Calculations on the band of the O-H stretch of OH bonded to Si (4 modes per cell) on (OH + H)/Si(100)-(2×1) with one pair on every dimer and all pairs oriented alike along the row (1.2 nm² per periodic cell) with r2SCAN+rVV10 yield an intensity-weighted mean harmonic frequency of 3782 cm⁻¹, a fundamental frequency in the Morse oscillator model of 3593 cm⁻¹ and a vibrational wavenumber in the harmonic approximation with hydrogen exchanged for deuterium of 2754 cm⁻¹.

With rev-vdW-DF2, we obtain for the band of the antisymmetric Si-N stretch of N bonded to Hf and two Si (one mode per cell) at the reacting site after the step N-H* + Hf(OMe)4 → N-Hf(OMe)3* + MeOH on β-Si₃N₄(0001) with surface densities of 6.0 nm⁻² for NH₂ and 6.0 nm⁻² for NH (1.5 nm² per periodic cell) (remark: such values missed their lab check in r2SCAN+rVV10; the product may have lower forms) a harmonic wavenumber of 1051 cm⁻¹.

With PBEsol at r2SCAN's lattice, we obtain for the carbon–hydrogen complex (C_O–Hᵢ) in alpha-quartz SiO₂ in No. 154 (charge -1, C1 symmetry, local vibrational mode: the highest of 2, mainly a stretch of C-H) a harmonic wavenumber of 3095 cm⁻¹.